Q: What does optB88-vdW on rev-vdW-DF2 geometries give for an ordered monolayer of the sulfonic acid C12H26O3S (R-SO3H → RSO3* + ½ H2, R = dodecyl) on (110) face of bare tungsten (remark: this kind of calculation missed its lab check)?
A: The surface density that minimises the energy per adsorbed molecule (3.54, 4.04 and 4.72 compared) is 4.72 molecules/nm².

Task: estimate the rev-vdW-DF2 result for an ordered monolayer of the thiol C6H5F9S (R-SH → RS* + H*, R = 1H,1H,2H,2H-perfluorohexyl, H* on a surface anion) on adsorbate-free Cu2O(111) (remark: this kind of calculation missed its lab check; a non-stoichiometric surface may be more stable; at one density or more, includes a rearrangement of the surface).
Answer: surface density that minimises the energy per adsorbed molecule (1.61, 2.15 and 3.23 compared) 1.61 molecules/nm²

Task: estimate the rev-vdW-DF2 result for an ordered monolayer of the thiol C11H24OS (R-SH → RS* + H*, R = 11-hydroxyundecyl, H* on a surface anion) on clean monoclinic HfO2(001) (remark: this kind of calculation missed its lab check; at one density or more, includes a rearrangement of the surface).
Answer: grafting density that minimizes the energy per molecule (candidates 2.53 and 3.79) 3.79 molecules/nm²

Q: What does rev-vdW-DF2 give for an ordered monolayer of the thiol C11H24S (R-SH → RS* + H*, R = undecyl, H* on a surface anion) on bare monoclinic WO3(001) (remark: this kind of calculation missed its lab check; at one density or more, protons moved, so the layer isn't quite the equation's product)?
A: The grafting density that minimizes the energy per molecule (candidates 1.84 and 3.69) is 3.69 molecules/nm².

Q: What does rev-vdW-DF2 give for an ordered monolayer of the amine C18H39N (R-NH2 → RNH2*, R = octadecyl) on clean (0001) facet of α-phase Al2O3 (remark: this kind of calculation missed its lab check)?
A: The surface density that minimises the energy per adsorbed molecule (2.56, 3.41 and 5.11 compared) is 2.56 molecules/nm².

Q: What does optB88-vdW on rev-vdW-DF2 geometries give for an ordered monolayer of the alcohol C18H38O (R-OH → RO* + H*, R = octadecyl, H* on a surface anion) on clean monoclinic ZrO2(-111) (remark: this kind of calculation missed its lab check; at one density or more, protons moved, so the layer isn't quite the equation's product)?
A: The grafting density that minimizes the energy per molecule (candidates 2.25 and 4.51) is 2.25 molecules/nm².

Task: estimate the BEEF-vdW on rev-vdW-DF2 geometries result for an ordered monolayer of the phosphonic acid C4H11O3P (R-PO(OH)2 → RPO3H* + ½ H2, R = butyl) on (100) face of bare copper (remark: this kind of calculation missed its lab check; at one density or more, a proton has passed between the heads, so the equation gives their average form).
Answer: surface density that minimises the energy per adsorbed molecule (3.94, 4.51 and 5.26 compared) 4.51 molecules/nm²

Q: What does rev-vdW-DF2 give for an ordered monolayer of the phosphonic acid C2H7O3P (R-PO(OH)2 → RPO3H* + ½ H2, R = ethyl) on (0001) face of bare ruthenium (remark: this kind of calculation missed its lab check)?
A: The surface density that minimises the energy per adsorbed molecule (3.17, 3.97 and 4.54 compared) is 4.54 molecules/nm².

Task: estimate the BEEF-vdW on rev-vdW-DF2 geometries result for an ordered monolayer of the carboxylic acid C12H24O2 (R-COOH → RCOO* + H*, R = undecyl, H* on a surface anion) on bare anatase TiO2(101) (remark: this kind of calculation missed its lab check).
Answer: surface density that minimises the energy per adsorbed molecule (2.58, 3.45 and 5.17 compared) 3.45 molecules/nm²

Task: estimate the rev-vdW-DF2 result for an ordered monolayer of the phosphonic acid C11H25O3P (R-PO(OH)2 → RPO3H* + ½ H2, R = undecyl) on (0001) face of bare cobalt (remark: this kind of calculation missed its lab check).
Answer: surface density that minimises the energy per adsorbed molecule (3.17, 3.81 and 4.76 compared) 4.76 molecules/nm²

Task: estimate the optB88-vdW on rev-vdW-DF2 geometries result for an ordered monolayer of the silanetriol C12H25F3O3Si (O-H* + R-Si(OH)3 → O-Si(OH)2R* + H2O, R = 12,12,12-trifluorododecyl) on (101) face of α-cristobalite (SiO2) bearing 4.9 single silanol groups per square nanometre (remark: this kind of calculation missed its lab check; the silanes aren't cross-linked).
Answer: grafting density that minimizes the energy per molecule (candidates 2.45 and 4.9) 4.90 molecules/nm²

Task: estimate the BEEF-vdW on rev-vdW-DF2 geometries result for an ordered monolayer of the phosphonic acid C12H11O3P (R-PO(OH)2 → RPO3H* + ½ H2, R = biphenyl-4-yl) on adsorbate-free TiN(100) (remark: this kind of calculation missed its lab check).
Answer: surface density that minimises the energy per adsorbed molecule (3.2, 3.74 and 4.48 compared) 3.20 molecules/nm²

Task: estimate the rev-vdW-DF2 result for an ordered monolayer of the thiol C12H26S (R-SH → RS* + H*, R = dodecyl, H* on a surface anion) on adsorbate-free GaN(10-10) (remark: this kind of calculation missed its lab check).
Answer: surface density that minimises the energy per adsorbed molecule (2.43, 3.04 and 4.06 compared) 4.06 molecules/nm²

Task: estimate the BEEF-vdW on rev-vdW-DF2 geometries result for an ordered monolayer of the thiol C11H24S (R-SH → RS* + ½ H2, R = undecyl) on (110) face of bare molybdenum (remark: this kind of calculation missed its lab check).
Answer: surface density that minimises the energy per adsorbed molecule (3.58, 4.09 and 4.77 compared) 3.58 molecules/nm²

Task: estimate the r²SCAN+rVV10 on rev-vdW-DF2 geometries result for an ordered monolayer of the carboxylic acid C9H18O2 (R-COOH → RCOO* + ½ H2, R = octyl) on (111) face of bare gold (remark: this kind of calculation missed its lab check; without the herringbone reconstruction).
Answer: surface density that minimises the energy per adsorbed molecule (3.92, 4.58 and 5.49 compared) 5.49 molecules/nm²

Q: What does r²SCAN+rVV10 on rev-vdW-DF2 geometries give for an ordered monolayer of the thiol C12H10S (R-SH → RS* + ½ H2, R = biphenyl-4-yl) on (111) face of bare silver (remark: this kind of calculation missed its lab check; without the metal adatoms that real thiolates bind)?
A: The surface density that minimises the energy per adsorbed molecule (3.47, 3.97 and 4.63 compared) is 3.47 molecules/nm².